DFT results

| Compound | Space group | Case | Theory | Remark | Result |
|---|---|---|---|---|---|
| diamond cubic Si | - | $\mathrm{S_{Si}}$, net charge: +1, unpaired electrons: 1, free-carrier scattering omitted | PBEsol (partly with r2SCAN force constants) + T-matrix and Boltzmann transport | the same calculation in r2SCAN missed its lab check on dopants that give free carriers; leaves out scattering by the defect's spin or reorientation; from a small supercell, whose images affect the defect strongly | concentration of defects at which the phonon thermal conductivity at 300 K falls by 10% 7.3e+18 per cm³; concentration of defects at which the phonon thermal conductivity at 300 K falls by 50% 1.3e+20 per cm³ |
| 3C-SiC | F$\bar{4}$3m | $\mathrm{Al_{Si}}$, q = -1, no scattering by free electrons or holes | HSE06 (partly with r2SCAN force constants) + T-matrix and Boltzmann transport | the same calculation in r2SCAN missed its lab check on dopants that give free carriers; the defect's scattering is probably a little low | concentration of defects at which the phonon thermal conductivity at 300 K falls by 10% 6e+19 per cm³ |